Simulation summary

gaseous ZnMe2(py)⁺ (doublet, cation of: dimethyl(pyridine)zinc) was studied in ωB97X-D3(BJ), where its zero-point energy equals 4.392 eV.
Within ωB97X-D3(BJ), gaseous Te(tBu)⁺ (triplet, cation of: (tert-butyl)tellurium) is found to have a zero-point energy of 3.300 eV.